DFT results

Ti₄Sn₂CP (space group P-3m1), 1 + 1 superlattice
functional: DFT-LDA
D(E) averaged from about 0.4 eV below to about 0.4 eV above E_F: 0.611 states/eV per atom

LaSc₃As₂P₂ (space group Cmm2), 2 + 2 superlattice
functional: r2SCAN meta-GGA
remark: doubtful: differences from other cells or methods may come from unequal k-meshes, smearings or other settings
D(E) averaged from about 0.4 eV below to about 0.4 eV above E_F: 0.110 states/eV per atom

Zr2PdAuGa2 (space group P-6m2), 1 + 1 superlattice
functional: mBEEF
D(E) averaged from about 0.4 eV below to about 0.4 eV above E_F: 0.577 states/eV per atom

Ni₂Al (space group I4/mcm)
functional: r2SCAN meta-GGA
D(E) averaged from about 0.4 eV below to about 0.4 eV above E_F: 0.700 states/eV per atom